Crystal & Space group & Method & Result \\
\hline
titanium ruthenium rhodium germanide (Ti17Ru25Rh6Ge16) & I-43m, #217 & r2SCAN & ρ_calc 9.58 g cm⁻³; energy relative to competing phases 55 meV atom⁻¹; E_coh 5.91 eV/atom; DOS(EF) 0.36 per eV per atom \\
Nd2MoTe4O14 & P-1 & r2SCAN & ρ_calc 5.49 g cm⁻³; energy relative to competing phases 4 meV atom⁻¹ \\